Calculations on an ordered monolayer of the phosphonic acid C12H27O3P (R-PO(OH)2 → RPO3H* + ½ H2, R = dodecyl) on unfunctionalized RuAl(110) with r2SCAN+rVV10 on rev-vdW-DF2 geometries (remark: not checked against measurements; r2SCAN+rVV10's magnetism here may be an artefact; a small difference, which magnifies errors) yield a reaction energy per additional molecule as coverage goes from 3.19 to 3.99 nm⁻² (negative if favourable) of -2.0 eV.
Calculations on an ordered monolayer of the phosphonic acid C6H6F9O3P (R-PO(OH)2 → RPO3H* + ½ H2, R = 1H,1H,2H,2H-perfluorohexyl) on bare Rh(111) with BEEF-vdW on rev-vdW-DF2 geometries (remark: not checked against measurements; a small difference, which magnifies errors) yield a reaction energy per additional molecule as coverage goes from 2.30 to 2.68 nm⁻² (negative if favourable) of -3.0 eV and a reaction energy per additional molecule as coverage goes from 2.68 to 3.22 nm⁻² (negative if favourable) of -1.2 eV.
With BEEF-vdW on rev-vdW-DF2 geometries, we obtain for an ordered monolayer of the phosphonic acid C11H26NO3P (R-PO(OH)2 → RPO3H* + H*, R = 11-aminoundecyl, H* on a surface anion) on bare anatase TiO2(101) (remark: not checked against measurements; a small difference, which magnifies errors; at one density or more, protons moved, so the layer isn't quite the equation's product) a reaction energy per additional molecule as coverage goes from 3.45 to 5.17 nm⁻² (negative if favourable) of -1.2 eV.
With optB88-vdW on rev-vdW-DF2 geometries, we obtain for an ordered monolayer of the sulfonic acid C4H10O3S (R-SO3H → RSO3* + H*, R = butyl, H* on a surface anion) on bare RuO2(110) (remark: not checked against measurements; r2SCAN+rVV10's magnetism here may be an artefact; a small difference, which magnifies errors; at one density or more, without spin, though the layer may be magnetic) a reaction energy per additional molecule as coverage goes from 2.55 to 3.40 nm⁻² (negative if favourable) of -1.4 eV.
With r2SCAN+rVV10 on rev-vdW-DF2 geometries, we obtain for an ordered monolayer of the phosphonic acid C7H9O3P (R-PO(OH)2 → RPO3H* + ½ H2, R = benzyl) on bare Au(111) substrate (remark: not checked against measurements; without the herringbone reconstruction; a small difference, which magnifies errors) a reaction energy per additional molecule as coverage goes from 3.43 to 3.92 nm⁻² (negative if favourable) of -0.3 eV and a reaction energy per additional molecule as coverage goes from 3.92 to 4.58 nm⁻² (negative if favourable) of -0.8 eV.
With optB88-vdW on rev-vdW-DF2 geometries, we obtain for an ordered monolayer of the phosphonic acid C12H27O3P (R-PO(OH)2 → RPO3* + H2, R = dodecyl) on bare NiAl(110) (remark: not checked against measurements; a small difference, which magnifies errors; at one density or more, the molecules pull a cation off the surface, and may etch it) a reaction energy per additional molecule as coverage goes from 3.46 to 4.33 nm⁻² (negative if favourable) of -0.7 eV.
Calculations on an ordered monolayer of the carboxylic acid C12H25NO2 (R-COOH → RCOO* + ½ H2, R = 11-aminoundecyl) on bare Ag(111) with optB88-vdW on rev-vdW-DF2 geometries (remark: not checked against measurements; a small difference, which magnifies errors) yield a reaction energy per additional molecule as coverage goes from 3.97 to 4.63 nm⁻² (negative if favourable) of -1.3 eV and a reaction energy per additional molecule as coverage goes from 4.63 to 5.56 nm⁻² (negative if favourable) of -2.5 eV.
Calculations on an ordered monolayer of the phosphonic acid C2H7O3P (R-PO(OH)2 → RPO3H* + ½ H2, R = ethyl) on bare Cu(100) substrate with r2SCAN+rVV10 on rev-vdW-DF2 geometries (remark: not checked against measurements; a small difference, which magnifies errors) yield a reaction energy per additional molecule as coverage goes from 3.94 to 4.51 nm⁻² (negative if favourable) of -2.8 eV.
Calculations on an ordered monolayer of the phosphonic acid C6H7O3P (R-PO(OH)2 → RPO3H* + H*, R = phenyl, H* on a surface anion) on bare tetragonal SrTiO3(001), TiO2-ended with rev-vdW-DF2 (remark: not checked against measurements; a small difference, which magnifies errors) yield a reaction energy per additional molecule as coverage goes from 2.20 to 3.30 nm⁻² (negative if favourable) of -3.4 eV.
With rev-vdW-DF2, we obtain for an ordered monolayer of the phosphonic acid C11H23O3P (R-PO(OH)2 → RPO3H* + H*, R = undec-10-enyl, H* on a surface anion) on bare monoclinic WO3(001) (remark: not checked against measurements; a small difference, which magnifies errors; at one density or more, protons moved, so the layer isn't quite the equation's product) a reaction energy per additional molecule as coverage goes from 1.84 to 3.69 nm⁻² (negative if favourable) of -2.7 eV.
With r2SCAN+rVV10 on rev-vdW-DF2 geometries, we obtain for an ordered monolayer of the thiol C10H5F17S (R-SH → RS* + ½ H2, R = 1H,1H,2H,2H-perfluorodecyl) on bare Al(111) substrate (remark: not checked against measurements; a thicker slab binds a little more weakly; a small difference, which magnifies errors) a reaction energy per additional molecule as coverage goes from 2.42 to 2.90 nm⁻² (negative if favourable) of -1.7 eV and a reaction energy per additional molecule as coverage goes from 2.90 to 3.63 nm⁻² (negative if favourable) of -2.2 eV.
With r2SCAN+rVV10 on rev-vdW-DF2 geometries, we obtain for an ordered monolayer of the carboxylic acid C5H10O2 (R-COOH → RCOO* + H*, R = butyl, H* on a surface anion) on unfunctionalized GaN(10-10) (remark: not checked against measurements; a small difference, which magnifies errors) a reaction energy per additional molecule as coverage goes from 2.43 to 3.04 nm⁻² (negative if favourable) of -3.9 eV and a reaction energy per additional molecule as coverage goes from 3.04 to 4.06 nm⁻² (negative if favourable) of -2.5 eV.